Computed values

Task: estimate the hybrid DFT (HSE06) result for MgYPd5P2 in P4/mmm.
Answer: calculated VBM–CBM gap 0.00 eV

Task: estimate the DFT-PBEsol result for CuRhF6 in P-31c.
Answer: formation energy from the elements -1.51 eV per atom